Q: What does rev-vdW-DF2 give for an ordered monolayer of the silanetriol C11H27NO3Si (O-H* + R-Si(OH)3 → O-Si(OH)2R* + H2O, R = 11-aminoundecyl) on α-quartz SiO2(0001) slab with a geminal hydroxyl coverage of 9.7 OH/nm² (areal density 3.25 nm⁻², 2-molecule supercell) (remark: the silanes aren't cross-linked)?
A: The number of gauche defects in the tails is 0 per cell, the average number of molecule–surface bonds is 1 per molecule and the average adsorbate–substrate bond length d(Si–O) is 1.69 angstrom.

Task: estimate the rev-vdW-DF2 result for an ordered monolayer of the phosphonic acid C11H26NO3P (R-PO(OH)2 → RPO3H* + H*, R = 11-aminoundecyl, H* on a surface anion) on bare monoclinic ZrO2(-111) (4.51 molecules per nm², 2 per cell) (remark: a proton has passed between the heads, so the equation gives their average form).
Answer: number of gauche defects in the tails 0 per cell, average number of molecule–surface bonds 1.5 per molecule and average adsorbate–substrate bond length d(O–Zr) 2.18 angstrom